Calculated properties

H2SO4-mediated Sn–O bond scission in the SnO2 model cluster Sn(OH)3-OSn(OH)3 in water, extra explicit H2O: 3, etchant: 1 mol/L, preassociated, pathway: metal binds incoming ligand first | ωB97M-V/SMD//B3LYP-D4 (remark: this method missed its lab check; the change with temperature is unreliable; the metal has fewer neighbors than in many solids, so may react far more easily than its film; the metal may hold too few waters; ωB97M-V's barriers on metals are below measured ones; forms with a further bridge, which can be much lower, were left out) | Gibbs energy barrier at 80 °C (largest rise from the reactants or any minimum reached first) 53.7 kJ/mol | log10 of the Eyring rate per bond in s⁻¹ (80 °C, 1 mol/L of preassociated etchant) 4.9 | Gibbs energy barrier at 160 °C (largest rise from the reactants or any minimum reached first) 53.6 kJ/mol | log10 of the Eyring rate per bond in s⁻¹ (160 °C, 1 mol/L of preassociated etchant) 6.5
Si–F bond cleavage in SiF3-F by H3PO4 in aqueous solution, extra explicit waters: 3, etchant: 1 M, mechanism: associative | ωB97M-V/SMD//B3LYP-D4 (remark: this method missed its lab check; the change with temperature is unreliable) | Gibbs energy barrier at 80 °C (largest rise from the reactants or any minimum reached first) 56.8 kJ/mol | log10 of the Eyring rate per bond in s⁻¹ (80 °C, 1 mol/L of etchant) 4.5 | Gibbs energy barrier at 160 °C (largest rise from the reactants or any minimum reached first) 62.9 kJ/mol | log10 of the Eyring rate per bond in s⁻¹ (160 °C, 1 mol/L of etchant) 5.4
the aqueous cleavage of the Si-O bond of SiH-O at a corner of the cage Si4O6, whose other corners bear H (a cluster model of hydrogen silsesquioxane) by HF, 3 further explicit waters, etchant at 1 mol/L, associative path | ωB97M-V/SMD//B3LYP-D4 (remark: this method missed its lab check; the change with temperature is unreliable) | Gibbs energy barrier at 80 °C (largest rise from the reactants or any minimum reached first) 48.5 kJ/mol | log10 of the Eyring rate per bond in s⁻¹ (80 °C, 1 mol/L of etchant) 5.7
aqueous cleavage of the Zn-O bond of Zn(OH)(H2O)2-OZn(OH)(H2O)2 (a cluster model of an oxide of In, Ga, Zn or Sn, such as IGZO or ITO) by Cl⁻, with 3 extra explicit water molecules and 1 M etchant, route where the new group first attaches to the metal | ωB97M-V/SMD//B3LYP-D4 (remark: this method missed its lab check; the change with temperature is unreliable; the metal has fewer neighbors than in many solids, so may react far more easily than its film; the metal may hold too few waters; ωB97M-V's barriers on metals are below measured ones; forms with a further bridge, which can be much lower, were left out) | Gibbs energy barrier at 80 °C (largest rise from the reactants or any minimum reached first) 37.4 kJ/mol | log10 of the Eyring rate per bond in s⁻¹ (80 °C, 1 mol/L of etchant) 7.3
B-O bond cleavage in B(OH)2-OSi(OH)3 (a borosilicate glass cluster model) by H3PO4 with H3O⁺ in aqueous solution, 3 additional explicit water molecules, 1 M preassociated etchant, associative pathway | ωB97M-V/SMD//B3LYP-D4 (remark: this method missed its lab check; the change with temperature is unreliable) | Gibbs energy barrier at 80 °C (largest rise from the reactants or any minimum reached first) 66.6 kJ/mol | log10 of the Eyring rate per bond in s⁻¹ (80 °C, 1 mol/L of preassociated etchant) 3.0 | Gibbs energy barrier at 160 °C (largest rise from the reactants or any minimum reached first) 83.4 kJ/mol | log10 of the Eyring rate per bond in s⁻¹ (160 °C, 1 mol/L of preassociated etchant) 2.9
Si nitride Si-N scission by HF (Si(OH)F2-NHSiH3 cluster, aqueous phase), extra explicit waters: 3, etchant: 1 M, mechanism: associative | ωB97M-V/SMD//B3LYP-D4 (remark: this method missed its lab check; the change with temperature is unreliable; ωB97M-V's Si-N barriers are far below those from measured etch rates) | Gibbs energy barrier at 80 °C (largest rise from the reactants or any minimum reached first) 45.1 kJ/mol | log10 of the Eyring rate per bond in s⁻¹ (80 °C, 1 mol/L of etchant) 6.2
Ge(SiH3)2(OH)-GeH3 + HF reaction in water (Ge-Ge cleavage, SiGe cluster model), 1 M etchant, +3 explicit H2O, direct reaction, no adduct formed | ωB97M-V/SMD//B3LYP-D4 (remark: this method missed its lab check; the change with temperature is unreliable; ωB97M-V's barriers for Ge and SiGe are far above those from measured etch rates) | Gibbs energy barrier at 80 °C (largest rise from the reactants or any minimum reached first) 148.1 kJ/mol | log10 of the Eyring rate per bond in s⁻¹ (80 °C, 1 mol/L of etchant) -9.0
aqueous cleavage of the Si-N bond of Si(OH)3-N(SiH3)2 (a cluster model of silicon nitride) by NH2OH (by its O), extra explicit waters: 3, etchant: 1 M, mechanism: associative | ωB97M-V/SMD//B3LYP-D4 (remark: this method missed its lab check; the change with temperature is unreliable; ωB97M-V's Si-N barriers are far below those from measured etch rates) | Gibbs energy barrier at 80 °C (largest rise from the reactants or any minimum reached first) 94.9 kJ/mol | log10 of the Eyring rate per bond in s⁻¹ (80 °C, 1 mol/L of etchant) -1.2
HBr-mediated Al–N bond scission in the AlN model cluster Al(OH)2(H2O)-NHAl(OH)2(H2O) in water, direct mechanism with no adduct intermediate, 3 additional explicit waters, preformed etchant complex at 1 mol/L | ωB97M-V/SMD//B3LYP-D4 (remark: this method missed its lab check; the change with temperature is unreliable; the metal has fewer neighbors than in many solids, so may react far more easily than its film; the metal may hold too few waters; ωB97M-V's barriers on metals are below measured ones; forms with a further bridge, which can be much lower, were left out) | Gibbs energy barrier at 80 °C (largest rise from the reactants or any minimum reached first) 67.2 kJ/mol | log10 of the Eyring rate per bond in s⁻¹ (80 °C, 1 mol/L of preassociated etchant) 2.9
Si(OSiH3)3-H + H3PO4(aq) (Si–H cleavage, Si native oxide cluster model), extra explicit waters: 3, etchant: 1 M, mechanism: associative | ωB97M-V/SMD//B3LYP-D4 (remark: this method missed its lab check; the change with temperature is unreliable) | Gibbs energy barrier at 80 °C (largest rise from the reactants or any minimum reached first) 126.5 kJ/mol | log10 of the Eyring rate per bond in s⁻¹ (80 °C, 1 mol/L of etchant) -5.8 | Gibbs energy barrier at 160 °C (largest rise from the reactants or any minimum reached first) 145.5 kJ/mol | log10 of the Eyring rate per bond in s⁻¹ (160 °C, 1 mol/L of etchant) -4.6
the aqueous cleavage of the Al-N bond of Al(OH)2(H2O)-NHAl(OH)2(H2O) (a cluster model of AlN) by HCl, 3 further explicit waters, etchant at 1 mol/L, its parts already together, a path on which the metal first binds the new group | ωB97M-V/SMD//B3LYP-D4 (remark: this method missed its lab check; the change with temperature is unreliable; the metal has fewer neighbors than in many solids, so may react far more easily than its film; the metal may hold too few waters; ωB97M-V's barriers on metals are below measured ones; forms with a further bridge, which can be much lower, were left out) | Gibbs energy barrier at 80 °C (largest rise from the reactants or any minimum reached first) 53.4 kJ/mol | log10 of the Eyring rate per bond in s⁻¹ (80 °C, 1 mol/L of preassociated etchant) 5.0
aqueous cleavage of the B-O bond of [B(OH)F2-OSiH3]⁻ (a cluster model of borosilicate glass) by water (helped by H3PO4), dissociative route in 1 M etchant with 3 extra explicit solvent waters | ωB97M-V/SMD//B3LYP-D4 (remark: this method missed its lab check; the change with temperature is unreliable) | Gibbs energy barrier at 80 °C (largest rise from the reactants or any minimum reached first) 79.9 kJ/mol | log10 of the Eyring rate per bond in s⁻¹ (80 °C, 1 mol/L of etchant) 1.1 | Gibbs energy barrier at 160 °C (largest rise from the reactants or any minimum reached first) 95.2 kJ/mol | log10 of the Eyring rate per bond in s⁻¹ (160 °C, 1 mol/L of etchant) 1.5
the aqueous cleavage of the Si-O bond of Si(OH)F2-OSiH3 (a cluster model of SiO2) by OH⁻, 3 further explicit waters, etchant at 1 mol/L, associative path | ωB97M-V/SMD//B3LYP-D4 (remark: this method missed its lab check; the change with temperature is unreliable) | Gibbs energy barrier at 80 °C (largest rise from the reactants or any minimum reached first) 63.1 kJ/mol | log10 of the Eyring rate per bond in s⁻¹ (80 °C, 1 mol/L of etchant) 3.5
the aqueous cleavage of the Si-O bond of Si(OH)2-O in the ring Si(OH)2O(SiH2O)2 (a cluster model of strained SiO2) by HF2⁻, 3 further explicit waters, etchant at 1 mol/L, associative path | ωB97M-V/SMD//B3LYP-D4 (remark: this method missed its lab check; the change with temperature is unreliable) | Gibbs energy barrier at 80 °C (largest rise from the reactants or any minimum reached first) 49.2 kJ/mol | log10 of the Eyring rate per bond in s⁻¹ (80 °C, 1 mol/L of etchant) 5.6
aqueous Si–O cleavage reaction between NH2OH (reacting at its O site) and Si(OSiH3)F2-OSiH3 (a molecular model of SiO2), extra explicit waters: 3, etchant: 1 M, mechanism: associative | ωB97M-V/SMD//B3LYP-D4 (remark: this method missed its lab check; the change with temperature is unreliable) | Gibbs energy barrier at 80 °C (largest rise from the reactants or any minimum reached first, even off the path) 63.3 kJ/mol | log10 of the Eyring rate per bond in s⁻¹ (80 °C, 1 mol/L of etchant) 3.5
Ge-H bond cleavage in Ge(SiH3)F2-H (SiGe cluster model) by aqueous HF2⁻, extra explicit waters: 3, etchant: 1 M, mechanism: associative | ωB97M-V/SMD//B3LYP-D4 (remark: this method missed its lab check; the change with temperature is unreliable; ωB97M-V's barriers for Ge and SiGe are far above those from measured etch rates) | Gibbs energy barrier at 80 °C (largest rise from the reactants or any minimum reached first) 114.3 kJ/mol | log10 of the Eyring rate per bond in s⁻¹ (80 °C, 1 mol/L of etchant) -4.0
aqueous cleavage of the Sn-O bond of Sn(OH)3-OZn(OH)(H2O)2 (a cluster model of an oxide of In, Ga, Zn or Sn, such as IGZO or ITO) by HF with H3O⁺, extra explicit H2O: 3, etchant: 1 mol/L, preassociated, pathway: metal binds incoming ligand first | ωB97M-V/SMD//B3LYP-D4 (remark: this method missed its lab check; the change with temperature is unreliable; the metal has fewer neighbors than in many solids, so may react far more easily than its film; the metal may hold too few waters; ωB97M-V's barriers on metals are below measured ones; forms with a further bridge, which can be much lower, were left out) | Gibbs energy barrier at 80 °C (largest rise from the reactants or any minimum reached first) 41.6 kJ/mol | log10 of the Eyring rate per bond in s⁻¹ (80 °C, 1 mol/L of preassociated etchant) 6.7
Si–Ge oxidation by HO2⁻(aq) in SiGe modeled as the SiHF2-GeH3 cluster, reactants plus 3 explicit H2O, etchant conc. 1 M, multistep oxidative route | ωB97M-V/SMD//B3LYP-D4 (remark: this method missed its lab check; the change with temperature is unreliable; ωB97M-V's barriers for Ge and SiGe are far above those from measured etch rates) | Gibbs energy barrier at 80 °C (largest rise from the reactants or any minimum reached first) 39.2 kJ/mol | log10 of the Eyring rate per bond in s⁻¹ (80 °C, 1 mol/L of etchant) 7.1
Si-H bond cleavage in Si(GeH3)(SiH3)(OH)-H (SiGe cluster model) by aqueous OH⁻, extra explicit waters: 3, etchant: 1 M, mechanism: associative | ωB97M-V/SMD//B3LYP-D4 (remark: this method missed its lab check; the change with temperature is unreliable) | Gibbs energy barrier at 80 °C (largest rise from the reactants or any minimum reached first) 51.9 kJ/mol | log10 of the Eyring rate per bond in s⁻¹ (80 °C, 1 mol/L of etchant) 5.2
wet-etch step in which HF and H3O⁺ in water jointly break the Si-N bond of the SiCN cluster model Si(NH2)3-NHSi(CH3)3, 3 additional explicit water molecules, 1 M preassociated etchant, associative pathway | ωB97M-V/SMD//B3LYP-D4 (remark: this method missed its lab check; the change with temperature is unreliable; probably overstates the barrier, as another protonated group would leave first; ωB97M-V's Si-N barriers are far below those from measured etch rates) | Gibbs energy barrier at 80 °C (largest rise from the reactants or any minimum reached first) 51.2 kJ/mol | log10 of the Eyring rate per bond in s⁻¹ (80 °C, 1 mol/L of preassociated etchant) 5.3
H3O⁺-assisted hydrolysis of Sc(OH)F(H2O)–OSc(OH)2(H2O) (a cluster mimicking Sc2O3) at the Sc–O bond in water, hydrolysis reaction, 3 additional explicit waters, etchant concentration 1 mol/L | ωB97M-V/SMD//B3LYP-D4 (remark: this method missed its lab check; the change with temperature is unreliable; the metal has fewer neighbors than in many solids, so may react far more easily than its film; the metal may hold too few waters; ωB97M-V's barriers on metals are below measured ones; forms with a further bridge, which can be much lower, were left out) | Gibbs energy barrier at 80 °C (largest rise from the reactants or any minimum reached first) 62.1 kJ/mol | log10 of the Eyring rate per bond in s⁻¹ (80 °C, 1 mol/L of etchant) 3.7 | Gibbs energy barrier at 160 °C (largest rise from the reactants or any minimum reached first) 64.9 kJ/mol | log10 of the Eyring rate per bond in s⁻¹ (160 °C, 1 mol/L of etchant) 5.1
aqueous cleavage of the Si-O bond of Si(OH)-O at a corner of the cage Si4O6, whose other corners bear H (a cluster model of SiO2) by OH⁻, extra explicit waters: 3, etchant: 1 M, mechanism: associative | ωB97M-V/SMD//B3LYP-D4 (remark: this method missed its lab check; the change with temperature is unreliable) | Gibbs energy barrier at 80 °C (largest rise from the reactants or any minimum reached first) 66.2 kJ/mol | log10 of the Eyring rate per bond in s⁻¹ (80 °C, 1 mol/L of etchant) 3.1
breaking of the Ga-As bond in a cluster model of GaAs, Ga(OH)2(H2O)-AsH2, on reaction with OH⁻ in the aqueous phase, 1 further explicit water, etchant at 1 mol/L, hydrolysis | ωB97M-V/SMD//B3LYP-D4 (remark: this method missed its lab check; the change with temperature is unreliable; the metal has fewer neighbors than in many solids, so may react far more easily than its film; the metal may hold too few waters; with so few waters the separated reactants lie too high, so the etchant seems too reactive; ωB97M-V's barriers on metals are below measured ones) | Gibbs energy barrier at 80 °C (largest rise from the reactants or any minimum reached first) 89.9 kJ/mol | log10 of the Eyring rate per bond in s⁻¹ (80 °C, 1 mol/L of etchant) -0.4
Ge–Si oxidation by HO2⁻(aq) in SiGe modeled as the GeF3-SiH3 cluster, reactants plus 3 explicit H2O, etchant conc. 1 M, multistep oxidative route | ωB97M-V/SMD//B3LYP-D4 (remark: this method missed its lab check; the change with temperature is unreliable; ωB97M-V's barriers for Ge and SiGe are far above those from measured etch rates) | Gibbs energy barrier at 80 °C (largest rise from the reactants or any minimum reached first) 78.5 kJ/mol | log10 of the Eyring rate per bond in s⁻¹ (80 °C, 1 mol/L of etchant) 1.3